Calculated properties

According to r2SCAN, Sr$_{3}$Zn$_{6}$Ga$_{3}$Pb$_{2}$Ge (space group Fmm2) has a DOS near E$_{F}$ (about ±0.4 eV) of 0.254 states/eV per atom and an enthalpy of mixing ΔH$_{mix}$ from the I4mm end members SrZn$_{2}$GaGe and SrZn$_{2}$GaPb of 4.371 meV/atom.
According to PET-OMAD-S (machine-learned potential), neutral S$_{\mathrm{Se}}$ in Na$_{2}$Ga$_{2}$O$_{2}$SSe (space group Pm) (32-atom cell, from the pure elements) has a formation enthalpy of -0.4 eV.
According to r2SCAN+SOC, neutral B$_{\mathrm{i}}$ in Pt$_{2}$Cu$_{3}$Al$_{4}$ (space group P2/m) (36-atom cell, from the pure elements) (remark: doubtful: it includes the strain energy of another functional's geometry) has a formation enthalpy of 0.9 eV.
At the PBEsol level, Hf$_{6}$CO$_{2}$ (space group P-31m) shows an elastic constant C$_{33}$ of 311.7 GPa, an elastic constant C$_{44}$ of 76.72 GPa, a VRH Poisson's ratio of 0.298, a polycrystalline longitudinal elastic wave velocity v$_{l}$ of 4.673 km/s, a v$_{t}$ (polycrystal) of 2.506 km/s and a Debye temperature from elastic wave velocities of 336.1 K.